* Th3P4-type La3S4: PBEsol net magnetic moment 0.00 μB/atom
* PdAg2Br6 [R-3, no. 148]: r²SCAN+rVV10 net magnetic moment 0.00 μB/atom
* Ni4CeB [P6/mmm, no. 191]: r2SCAN net magnetic moment 0.00 μB/atom
* RhUC2 [Pmmn, no. 59]: r2SCAN net magnetic moment 0.00 μB/atom
* Bi2PbO6 [P-31m, no. 162]: r2SCAN net magnetic moment 0.00 μB/atom
* In2BaPo4 [Cccm, no. 66]: r2SCAN net magnetic moment 0.00 μB/atom
* TiIrAl [Pnma]: PBE net magnetic moment 0.00 μB/atom
* LiCsF2 [C2/c, no. 15]: r2SCAN net magnetic moment 0.00 μB/atom
* YLuB4 [P6/mmm, no. 191]: r2SCAN net magnetic moment 0.00 μB/atom
* MoAlLi2O4 [P2/c, no. 13]: r²SCAN+U net magnetic moment 0.00 μB/atom
* TcK2I6 [Fm-3m, no. 225]: r2SCAN net magnetic moment 0.00 μB/atom
* NiTbSi2 [Cmcm, no. 63]: PBE (remark: 4f moments left out) net magnetic moment 0.00 μB/atom